Within HSE06 hybrid DFT, the (101) face of CdCoOS (space group P4/nmm, No. 129) (slab thickness = 10.2 Å) (remark: doubtful: it includes the strain energy of another functional's geometry) is found to have a surface energy σ of -0.3 J/m².

The (110) face of Ag4Cu (space group I4/m, No. 87) (slab thickness = 13.4 Å) was studied in SevenNet-0 (machine-learned potential), where its surface energy σ equals 0.9 J/m².

The (11-20) face of potassium hexafluorophosphate (space group R-3, No. 148) (slab thickness = 11.0 Å) was studied in r²SCAN+D3(BJ)-ATM, where its surface energy σ equals 0.2 J/m².

The (110) face of TaMo (space group P4mm, No. 99) (slab thickness = 6.8 Å) was studied in r2SCAN meta-GGA, where its surface energy σ equals 3.0 J/m².

Within DFT-LDA, the (100) face of MgPb2SSe2 (space group Imm2, No. 44) (slab thickness = 8.1 Å) (remark: doubtful: it includes the strain energy of another functional's geometry) is found to have a surface energy σ of 0.6 J/m².

The (010) surface of YNbO4 (space group P2/c) (5.4 Å film) was studied in HSE06 hybrid DFT, where its surface energy σ equals 1.3 J/m².

The (111) face of caesium hexachloroosmate (space group Fm-3m, No. 225) (slab thickness = 11.7 Å) was studied in PBEsol+SOC (remark: doubtful: it includes the strain energy of another functional's geometry), where its surface energy σ equals 0.1 J/m².

The (110) face of Ti2V2Mn (space group I4/mmm, No. 139) (slab thickness = 8.5 Å) was studied in HSE06 hybrid DFT (remark: doubtful: it includes the strain energy of another functional's geometry), where its surface energy σ equals 2.8 J/m².

Within PET-MAD-S 1.6 (machine-learned potential), the (11-20) face of MgCd2Hg2Te5 (space group R3m, No. 160) (slab thickness = 9.2 Å) is found to have a surface energy σ of 0.3 J/m².

Within PET-OMat-S (machine-learned potential), the (001) face of Pd8AuIn2 (space group Immm, No. 71) (slab thickness = 12.0 Å) is found to have a surface energy σ of 1.3 J/m².

Within PET-MAD-S 1.6 (machine-learned potential), the (110) surface of Mg3Au2Zn2 (space group Cmmm) (11.9 Å film) is found to have a surface energy σ of 1.1 J/m².

Within DFT-LDA, the (100) face of V5Al2 (space group C2/m, No. 12) (slab thickness = 4.6 Å) (remark: doubtful: it includes the strain energy of another functional's geometry) is found to have a surface energy σ of 2.5 J/m².